According to r2SCAN meta-GGA, decohesion at a (111) layer of lanthanum atoms substituting for iridium in cubic Ir (iridium) (#225) (3.91 La per nm² or 1 per 4 primitive cells of the plane, neutral cell, cut between atomic planes 2.22 Å apart) (remark: r2SCAN probably overstates the clean faces' magnetism) has an unrelaxed E_sep (opening δ = 0.25 Å) of 0.386 J m⁻², an unrelaxed E_sep (opening δ = 0.45 Å) of 0.958 J m⁻², an unrelaxed E_sep (opening δ = 0.65 Å) of 1.550 J m⁻², an unrelaxed E_sep (opening δ = 0.9 Å) of 2.200 J m⁻², an unrelaxed E_sep (opening δ = 1.4 Å) of 3.090 J m⁻² and an unrelaxed E_sep (opening δ = 2.2 Å) of 3.718 J m⁻².